compound; symmetry; method; total magnetic moment per atom [Bohr magnetons per atom]
Rb3YF6; P-31c; r2SCAN; 0.00
o'-P2O5; Pnma; r2SCAN+rVV10; 0.00
AlPO4; P-43n; r2SCAN; 0.00
FePCl8; F-43m; PBE; 0.00